First-principles data

InNb<sub>2</sub>Rh<sub>2</sub>Sb [#122]
functional: r²SCAN
modulus of elasticity in shear: 67.4 GPa
Young's modulus E: 178 GPa
transverse contraction ratio: 0.32
theoretical density: 8.91 g cm⁻³
K: 167 GPa
Ranganathan–Ostoja-Starzewski anisotropy index: 0.01